Calculated properties

Compound; Symmetry; System; Functional; Remark; Electron effective mass m* [m0]
B2NP; P-4m2, No. 115; -; PBEsol+D4; doubtful; 0.30
In4GaN5; R-3m, No. 166; -; r²SCAN; -; 0.10
Rb2KIrCl6; I4/m, No. 87; -; r²SCAN; doubtful; 1.04
K2InTlI6; R3, No. 146; -; DFT-LDA; -; 0.51
MgBeCd4Se2Te4; C2, No. 5; -; optB88-vdW; -; 0.10
KLiNb2O6; R3, No. 146; -; MS2; -; 0.97
NaLiSe; P4/nmm, No. 129; -; PBEsol+SOC; -; 0.23
InCdBiBr6; P312, No. 149; -; EV93; -; 1.16
Sr2SbBr; I41/amd; -; optB88-vdW; -; 0.17
BiAlPAs; Cc, No. 9; -; TASK; -; 0.23
Rb3Na2I5; Immm, No. 71; -; r²SCAN+D3(BJ)-ATM; -; 0.31
ZrTiS4Br4; C2; -; vdW-DF-C09; doubtful; 1.72
Mg2Cd2HgTe5; R3m, No. 160; -; GGA-PBEsol; -; 0.06
KRbRuSe2Cl4; I-4m2, No. 119; -; r²SCAN+D3(BJ); doubtful: the gap is so narrow that the bands may be inverted; 0.61
Cs3NbSeTe3; R3m, No. 160; -; WC; -; 1.03
Li2MgZnAs2; P-4m2, No. 115; 1/1 superlattice; DFT-LDA; -; 0.08
HgZn5S3Se3; P3m1, No. 156; -; r²SCAN; -; 0.15
ScInN2; P4/nmm, No. 129; -; r²SCAN; -; 0.35
Zn3AsBr3; Pm, No. 6; -; r²SCAN; -; 0.21
Cd5S2Te3; Imm2, No. 44; -; N12; -; 0.07
ScVO4; P2/c; -; GGA-PBEsol; -; 2.98
Li3Cl2At; Imm2, No. 44; -; GGA-PBEsol; -; 0.38
BaSrSc4S4Se4; C222, No. 21; -; r²SCAN; -; 0.93
Rb2SeSO5; P1, No. 1; -; r²SCAN+rVV10; doubtful; 4.21
MgGeTe2; R-3m, No. 166; -; GGA-PBEsol; doubtful: the gap is so narrow that the bands may be inverted; 0.19
LiTlZrF6; P312, No. 149; -; GGA-PBEsol; -; 1.26
MgSiPAs; I212121; -; r²SCAN+D3(BJ); -; 0.34
BeHg2Zn2Se5; I-4m2, No. 119; -; TASK; -; 0.13
Na2MgCdAs2; P-4m2, No. 115; -; GGA-PBEsol; doubtful: the gap is so narrow that the bands may be inverted; 0.04
rock-salt lithium chloride; -; -; GGA-PBEsol; -; 0.46
BaPdTe; I4_1md, No. 109; -; N12; -; 0.13
LaPdAs; F-43m, No. 216; -; SCAN+rVV10; -; 0.45